DFT results

Formula	Symmetry	System	Functional	Remark	Result
double perovskite Ba2YSbO6	Fm-3m	-	SCAN+rVV10	-	median ħω of optical transitions 9.665 eV
BaMg3Ge8O20	Pm	-	SG4	-	median ħω of optical transitions 9.804 eV
ordered MgSn0.5Si0.5As2	I-4	-	mTASK	-	median ħω of optical transitions 5.437 eV
MgCdTe2	Amm2	+3% uniaxial strain along [010]	PBEsol	-	median ħω of optical transitions 4.389 eV; strain energy 2.022 meV atom⁻¹; uniaxial stress (+ tensile, − compressive) 0.679 GPa
B8 barium oxide	-	-	r2SCAN	-	median ħω of optical transitions 8.053 eV
CoCu2I4	Fmm2	-	r2SCAN	doubtful: two programs disagree under PBEsol	median ħω of optical transitions 5.338 eV
HgBrI	Cmc21	at 2 GPa	SG4	-	median ħω of optical transitions 5.181 eV
YAgS2O8	C2/m	-	mTASK	-	median ħω of optical transitions 14.56 eV